Simulation summary

Compound  Symmetry  System  Functional  Result
Lu$_2$O$_2$S  P-3m1  -  r2SCAN  lowest optical phonon at the zone centre (negative if imaginary) 103.8 cm⁻¹; mean lattice thermal conductivity at 300 K 15.07 W/(m K); lattice thermal conductivity across the c axis at 300 K 17.05 W/(m K); lattice thermal conductivity along the c axis at 300 K 11.12 W/(m K); mean lattice thermal conductivity at 300 K with a single isotope of each element 15.13 W/(m K)
ordered Hf$_3$Te$_{0.5}$Se$_{1.5}$  Amm2  on the lattice of Ti6TeSe3  rVV10  lowest optical phonon at the zone centre (negative if imaginary) 78.74 cm⁻¹
La$_2$CoRh$_2$Ni  C2/m  -  HSE06  lowest optical phonon at the zone centre (negative if imaginary) 86.72 cm⁻¹
Sc$_3$Cu$_2$  I4/mmm  at 4 GPa  HSE06  lowest optical phonon at the zone centre (negative if imaginary) 124.1 cm⁻¹
InB3As4  R3m  at 10 GPa  PET-MAD-S 1.6 (machine-learned potential)  lowest optical phonon at the zone centre (negative if imaginary) 30.45 cm⁻¹
AgCu$_2$AsO$_4$  I-42m  -  r2SCAN  lowest optical phonon at the zone centre (negative if imaginary) -106.6 cm⁻¹
Ba$_2$ScTaO$_6$  I4/m  on the lattice of Sr2ScTaO6  r2SCAN  lowest optical phonon at the zone centre (negative if imaginary) 82.66 cm⁻¹; mean electronic relative permittivity 4.585; long-wavelength refractive index (mean over directions) 2.141; birefringence (extraordinary less ordinary index) -0.008
CrSn$_4$  Im-3m  on the lattice of CrAl4  AM05  lowest optical phonon at the zone centre (negative if imaginary) -80.72 cm⁻¹
Sr3Ga2SnSi  Imm2  +1.5% shear strain between [001] and [100]  PBEsol  lowest optical phonon at the zone centre (negative if imaginary) 57.31 cm⁻¹
AlBAs$_2$  R3m  at 10 GPa  PBEsol  lowest optical phonon at the zone centre (negative if imaginary) 33.18 cm⁻¹
AlMo5  Cmmm  -  EAM (force field)  lowest optical phonon at the zone centre (negative if imaginary) 126.3 cm⁻¹
CuHg$_2$InTeS$_3$  P1  on the lattice of CuHg2GaTeS3  PBEsol  lowest optical phonon at the zone centre (negative if imaginary) 24.83 cm⁻¹
GaPd$_2$Cu  Fm-3m  -  PBEsol  lowest optical phonon at the zone centre (negative if imaginary) 143.9 cm⁻¹
Ti$_2$W  I4/mmm  -  PBEsol  lowest optical phonon at the zone centre (negative if imaginary) 171.8 cm⁻¹
LiBrF$_2$  P6$_3$/mmc  -  r2SCAN  lowest optical phonon at the zone centre (negative if imaginary) -72.15 cm⁻¹
Cu$_2$HgTiSSe$_3$  Cm  +4.5% shear strain between [001] and [010]  PBEsol  lowest optical phonon at the zone centre (negative if imaginary) 33.30 cm⁻¹
RuNiGaMg  Pmmm  -  BEEF-vdW  lowest optical phonon at the zone centre (negative if imaginary) 111.7 cm⁻¹
Mg$_4$Si$_3$GeN$_8$  P1  -1.2% uniaxial strain along [010]  PBEsol  lowest optical phonon at the zone centre (negative if imaginary) 189.8 cm⁻¹; mean electronic relative permittivity 4.565; long-wavelength refractive index (mean over directions) 2.136
Ti$_4$ZrRh  P4/mmm  -  PET-OMat-S (machine-learned potential)  lowest optical phonon at the zone centre (negative if imaginary) 82.37 cm⁻¹
In2Al2P3As  R3m  +3% biaxial strain in the (0001) plane, other dimensions held  GFN1-xTB (tight binding)  lowest optical phonon at the zone centre (negative if imaginary) 30.31 cm⁻¹
NdIrSi$_3$  I4mm  -  PBEsol  lowest optical phonon at the zone centre (negative if imaginary) 112.8 cm⁻¹
Ga$_3$Al$_2$AsSb$_4$  R3m  -1.6% uniaxial strain along [0001]  PET-MAD-S 1.6 (machine-learned potential)  lowest optical phonon at the zone centre (negative if imaginary) 33.07 cm⁻¹
YNbO4  P2/c  -1.2% uniaxial strain along [100]  r2SCAN  lowest optical phonon at the zone centre (negative if imaginary) 135.2 cm⁻¹
Cd$_3$Zn$_2$SSe$_4$  R3m  -  PBEsol  lowest optical phonon at the zone centre (negative if imaginary) 25.75 cm⁻¹